Computed values

DFT-HSE06 predicts that the (100) surface plane of CaAl4 (I4/mmm) (film thickness 4.3 Å) (remark: doubtful: it includes the strain energy of another functional's geometry) has a surface energy σ of 0.92 J/m².
DFT-PBEsol predicts that the (101) surface of Nb4CoAs (P4/mcc) (5.9 Å film) has a surface energy σ of 2.34 J/m².
PET-OMat-S (machine-learned potential) gives the (110) surface of Ba2LuWO6 (Fm-3m) (5.9 Å film) a surface energy σ of 1.08 J/m².
DFT-r2SCAN gives the (10-10) surface plane of W2Fe3Si (P63/mmc) (film thickness 4.1 Å) (remark: doubtful) a surface energy σ of 3.28 J/m².
DFT-HSE06 predicts that the (11-20) surface plane of RaWF6 (R-3m) (film thickness 11.4 Å) (remark: doubtful: it includes the strain energy of another functional's geometry) has a surface energy σ of 0.23 J/m².
MACE-MPA-0 (machine-learned potential) gives the (0001) surface plane of AuAl (P63/mcm) (film thickness 7.1 Å) a surface energy σ of 0.75 J/m².
r2SCAN+SOC gives the (10-10) surface of Zr2V3Ir (P63/mmc) (4.4 Å film) (remark: doubtful: it includes the strain energy of another functional's geometry) a surface energy σ of 2.40 J/m².
DFT-PBEsol predicts that the (110) surface plane of CaBi2O4 (Fdd2) (film thickness 8.2 Å) has a surface energy σ of 0.34 J/m².
DFT-r2SCAN gives the (10-11) surface plane of Pd2Ni3 (R-3m) (film thickness 9.0 Å) a surface energy σ of 1.81 J/m².
DFT-HSE06 gives the (010) surface plane of RhCu5 (C2/m) (film thickness 3.6 Å) (remark: doubtful: it includes the strain energy of another functional's geometry) a surface energy σ of 1.59 J/m².
DFT-r2SCAN gives the (110) surface of Rb2AgNiF6 (Fm-3m) (11.9 Å film) a surface energy σ of 0.53 J/m².
DFT-HSE06 predicts that the (100) surface plane of Tl5BiTe4 (C2/m) (film thickness 9.6 Å) has a surface energy σ of 0.08 J/m².